Simulation summary

subsurface B interstitial in CoSi(100) (Co/Si termination), B areal density 1.3 nm⁻², energetically preferred site between 2.15 and 4.3 Å deep; r2SCAN+rVV10 on rescaled rev-vdW-DF2 geometries (remark: the same calculation in rev-vdW-DF2 missed its lab check on pure metals; the slab may have a lower magnetic state; metastable, as a structure with a displaced host atom lies lower; reference state: run without spin, though it may be magnetic); energy relative to the adsorbed state B* 1.27 eV